## fluorinated α-Al₂O₃(0001) (15.3 bridging F/nm²), Si atom (in SiH2; bonded to 2 H, and to F and Al of the surface) of reacted SiH2 (turned into FH2Si (with F from the slab, on Al)), coverage 0.73 per nm²
r²SCAN ΔSCF on r²SCAN+rVV10 geometries results
remark: its lab check passed, but had no case like this; other products may be lower
Si 2p3/2 core ionization energy (relative to the vacuum level of the surface with no adsorbate, calibrated using one experimental peak): 106.52 eV

## corundum-type gallia, point defect As_Ga, neutral, averaged over directions
PBEsol (partly with r²SCAN force constants) + T-matrix and Boltzmann transport results
remark: the same calculation in r2SCAN missed its lab check; may not be converged in the phonon mesh
defect concentration giving ΔκL/κL,0 = −10% at 300 K: 1.4e+20 per cm³

## Ge(100)(2×1) with 0.5 ML OH and 0.5 ML H paired on each dimer, with OH confined to one side of the row, Cl atom (in Cl3Hf; bonded to Hf; one of 3 alike) of the adsorbed product of the step O-H* + HfCl4 → O-HfCl3* + HCl, coverage 0.78 per nm²
HSE06 ΔSCF on r²SCAN+rVV10 geometries results
remark: its lab check passed, but had no case like this; the product may have lower forms
Cl 2p3/2 core ionization energy (relative to the vacuum level of the surface with no adsorbate, calibrated using one experimental peak): 202.96 eV

## cubic Cu₃Au (Pm-3m, #221), coherent twin boundary with (111) as the twin plane, under 2% tensile biaxial strain in the plane
PBEsol on r²SCAN geometries results
remark: not checked against measurements
fault energy per unit area: 45.1 mJ/m²

## cubic wolfram (Im-3m, #229), [001]-oriented step edge on the (110) face, unreconstructed, one layer high, from the vicinal (310) surface with terraces 4.5 Å wide
PBEsol results
remark: such dipoles came out smaller than the few measured ones
step dipole moment per repeat unit (positive when it reduces the work function): 0.302 D

## gas-phase dissociative electron attachment e⁻ + HfCl2(OiPr) → HfCl2⁻ + OiPr
B2GP-PLYP-D3(BJ)//ωB97X-D3(BJ) results
remark: not checked against measurements
minimum energy thermochemically required for the reaction at 0 K: 4.13 eV

## a-GaZnO (Ga:Zn = 5:1), O atom (neighbours Ga at 1.84 Å (which has 4 O), Ga at 1.88 Å (4 O), Ga at 1.90 Å (5 O); 2.46 Å from the defect) at interstitial H (charge -1; as H on metal; nearest metals Ga at 1.6 Å, Ga at 2.1 Å, Ga at 3.0 Å, Ga at 3.1 Å and Zn at 3.3 Å)
HSE06 ΔSCF on r²SCAN geometries results
remark: not checked against measurements; a learned potential made the glass; usually not the lowest form at this charge; includes a lasting rearrangement of the glass; without the cell's charged background, about 0.2 eV higher per unit of positive charge
O 1s binding energy relative to the average for oxygen in the defect-free film: -0.20 eV

## SiH3F adsorbed on Mo(321)
RPBE//rev-vdW-DF2 results
remark: the same calculation in rev-vdW-DF2 missed its lab check; some starts fell apart, so it may be short-lived
E_ads (negative if bound): -1.73 eV
E_form (ref. HF(g), SiH₄(g), H₂(g)): -2.71 eV

## gas-phase dissociative ionization e⁻ + Hf(NEt2)3 → Hf(NEt2)2⁺ (rearranged) + NEt2 + 2 e⁻
r²SCAN-D4//ωB97X-D3(BJ) results
remark: not checked against measurements
minimum energy thermochemically required for the reaction at 0 K: 8.84 eV

## LuPd2Si2 (I4/mmm)
r2SCAN results
remark: not checked against measurements
ρλ along the a axis at constant λ: 14.5 ×10⁻¹⁶ Ω m²
product of bulk resistivity and electron mean free path for current along c, with constant mean free path: 7.48 ×10⁻¹⁶ Ω m²
orientation-averaged ρ₀λ figure of merit in the constant-mean-free-path approximation: 11.0 ×10⁻¹⁶ Ω m²

## Ru/Mo interface with (0001)_hcp ∥ (110)_bcc, listed from the bottom up, matched at 15:14 surface cells, strained by up to 1.4%, each crystal's close-packed rows turned from the last one's by 11°
r2SCAN results
remark: an idealized interface
net charge per unit area of the bottom Ru from Bader analysis: -3.1 e/nm²
net sheet charge density of the upper Mo (Bader partitioning): 3.1 e/nm²

## cubic tantalum monocarbide (Fm-3m, #225), point defect Bᵢ, most stable site, B next to 3 C and 1 Ta, B taken from α-rhombohedral B
RPBE on rescaled r²SCAN geometries results
remark: not checked against measurements
solution energy E_sol excluding zero-point energy: 3.75 eV

## Al(N(CH3)2)2I adsorbed on Al-terminated θ-CuAl2(001)
r²SCAN+rVV10//rev-vdW-DF2 results
remark: the same calculation in rev-vdW-DF2 missed its lab check
E_ads (negative if bound): -3.10 eV
formation energy relative to Al(s), CH₄(g), NH₃(g), HI(g) and H₂(g): -0.35 eV

## gas-phase reaction HfEt3 → HfEt2 + Et
a collision-limit estimate on CCSD(T)//PBE0-D3(BJ) results
remark: not checked against measurements
upper-bound log10 k(p→∞) at 200 °C, with k in s⁻¹: -9.9
upper-bound log10 k(p→∞) at 300 °C, with k in s⁻¹: -4.8
upper-bound log10 k(p→∞) at 400 °C, with k in s⁻¹: -1.2

## SiC (P63mc), cleavage on the (0001) plane, 4H polytype, cut between atomic planes 1.89 Å apart, with Si outermost on one side and C on the other
r2SCAN results
cohesive stress at a rigid separation of 1.05 Å: 45.4 GPa
cohesive stress at a rigid separation of 1.4 Å: 24.5 GPa
cohesive stress at a rigid separation of 1.9 Å: 8.84 GPa
cohesive stress at a rigid separation of 2.6 Å: 2.66 GPa
cohesive stress at a rigid separation of 3.6 Å: 0.55 GPa

## gaseous NbFCl2⁺, doublet, cation of: dichlorofluoroniobium
ωB97X-D3(BJ) results
harmonic normal-mode frequency no. 1 of 6 counted from the lowest: 55 cm^-1
harmonic normal-mode frequency no. 2 of 6 counted from the lowest: 117 cm^-1
harmonic normal-mode frequency no. 3 of 6 counted from the lowest: 161 cm^-1
harmonic normal-mode frequency no. 4 of 6 counted from the lowest: 483 cm^-1
harmonic normal-mode frequency no. 5 of 6 counted from the lowest: 531 cm^-1
harmonic normal-mode frequency no. 6 of 6 counted from the lowest: 788 cm^-1